Q: What does harmonic transition-state theory on optB88-vdW//rev-vdW-DF2 give for the reaction Mo(CH2CHCH2)Cp(CO)2* → Mo(CH2CCH2)Cp(CO)2* + H* on Mo(321) (remark: the same calculation in rev-vdW-DF2 missed its lab check on barriers; an adsorbate's ring lies on the surface, and has nearly left its metal; the barrier may be too low, as DFT didn't follow the whole path; the barrier may be far too high, as the path may not begin at the reactant's lowest pose)?
A: The log10(kf/s⁻¹) at 200 °C is 7.2, the log10(kf/s⁻¹) at 300 °C is 8.2 and the log10(kf/s⁻¹) at 400 °C is 9.0.

Task: estimate the harmonic transition-state theory on RPBE//rev-vdW-DF2 result for the reaction Ru(CH2CHCHCH2)(PhEt)* → Ru(PhEt)* + CH2CHCHCH2* on Ru(0001) precovered with 7.5 O per nm² (1.59 nm² cell, PhEt: ethylbenzene) (remark: an adsorbate's ring lies on the surface, and has nearly left its metal; an adsorbed state may be short-lived; the barrier may be far too high, as the path may not begin at the reactant's lowest pose; DFT didn't follow the whole path; the saddle is mainly another motion than the bond's breaking; may be too fast, as any rise to the separated fragments isn't counted; the reactant is unbound in this method, so this means little).
Answer: log10(kf/s⁻¹) at 200 °C -5.4, log10(kf/s⁻¹) at 300 °C -1.8 and log10(kf/s⁻¹) at 400 °C 0.8

Task: estimate the harmonic transition-state theory on rev-vdW-DF2 result for the elementary step HCOOH* → CHOH* + O* on CO-covered Ir(111) with 3.9 preadsorbed CO per nm² (surface cell area 1.03 nm²) (remark: this method missed its lab check on clean surfaces' barriers).
Answer: log10(kf/s⁻¹) at 200 °C 1.2, log10(kf/s⁻¹) at 300 °C 3.2, log10(kf/s⁻¹) at 400 °C 4.5, log10 kb (s⁻¹ per site, unit coverages) at 300 °C 5.8 and log10 of the reactive uptake coefficient at 300 °C, excluding site blocking by the layer -8.3

Q: What does harmonic transition-state theory on r2SCAN+rVV10//rev-vdW-DF2 give for the step in which adsorbed Rh(CH2CHCH2) and adsorbed O react to give adsorbed Rh(CH2CHCH) and adsorbed OH on Rh(100) (remark: the same calculation in rev-vdW-DF2 missed its lab check on barriers)?
A: The log₁₀(k1/s⁻¹), forward step, per site with θ = 1 for each adsorbed reactant, T = 200 °C is 3.0, the log₁₀(k1/s⁻¹), forward step, per site with θ = 1 for each adsorbed reactant, T = 300 °C is 4.6, the log₁₀(k1/s⁻¹), forward step, per site with θ = 1 for each adsorbed reactant, T = 400 °C is 5.7 and the log10 kb (s⁻¹ per site, unit coverages) at 300 °C is 3.9.

Task: estimate the harmonic transition-state theory on rev-vdW-DF2 result for the decomposition of chemisorbed or physisorbed AlH(CH3)F to surface-bound Al(CH3)F and H on Al/Ru-terminated RuAl(110) (remark: this method missed its lab check on barriers).
Answer: log10(kf/s⁻¹) at 200 °C 12.0, log10(kf/s⁻¹) at 300 °C 12.2, log10(kf/s⁻¹) at 400 °C 12.4, log10 kb (s⁻¹ per site, unit coverages) at 300 °C 13.1 and log10 of the reactive uptake coefficient per gas-surface collision at T = 300 °C 0.0

Q: What does harmonic transition-state theory on RPBE//rev-vdW-DF2 give for the decomposition of chemisorbed or physisorbed CH3OH to surface-bound CH2OH and H on Si/Ti-terminated Ti5Si3(0001) (remark: the program warned about an electronic state)?
A: The log10(kf/s⁻¹) at 200 °C is 3.7, the log10(kf/s⁻¹) at 300 °C is 5.1, the log10(kf/s⁻¹) at 400 °C is 6.2, the log10 kb (s⁻¹ per site, unit coverages) at 300 °C is -6.0 and the log10 of the reactive uptake coefficient per gas-surface collision at T = 300 °C is -7.0.

Task: estimate the harmonic transition-state theory on optB88-vdW//rev-vdW-DF2 result for H atom transfer from adsorbed CH3NH to the Al-terminated NiAl(100) surface, leaving CH3N* (remark: the same calculation in rev-vdW-DF2 missed its lab check on barriers).
Answer: log10(kf/s⁻¹) at 200 °C 3.3, log10(kf/s⁻¹) at 300 °C 5.1, log10(kf/s⁻¹) at 400 °C 6.4 and log10 kb (s⁻¹ per site, unit coverages) at 300 °C 4.5

Q: What does harmonic transition-state theory on r2SCAN+rVV10//rev-vdW-DF2 give for SiH3OCH(CH3)2* → CH3CH(CH3)O* + SiH3* on the Si/Ti-terminated C54-TiSi2(131) surface, indexed with a < b < c (remark: the same calculation in rev-vdW-DF2 missed its lab check on barriers; no saddle, as the path falls straight to the products)?
A: The log10(kf/s⁻¹) at 200 °C is 12.6, the log10(kf/s⁻¹) at 300 °C is 12.7, the log10(kf/s⁻¹) at 400 °C is 12.7, the log10 kb (s⁻¹ per site, unit coverages) at 300 °C is 4.8 and the log10 of the reactive uptake coefficient per gas-surface collision at T = 300 °C is 0.0.

Q: What does harmonic transition-state theory on optB88-vdW//rev-vdW-DF2 give for the reaction SiCl3OC(CH3)(CHC(CH3)(O))* → SiCl2OC(CH3)(CHC(CH3)(O))* + Cl* on Ni/Si-terminated NiSi(010) (axes b < a < c) (remark: the same calculation in rev-vdW-DF2 missed its lab check on barriers; a lower, chelated state may have been missed)?
A: The log10(kf/s⁻¹) at 200 °C is 5.6, the log10(kf/s⁻¹) at 300 °C is 6.9 and the log10(kf/s⁻¹) at 400 °C is 7.8.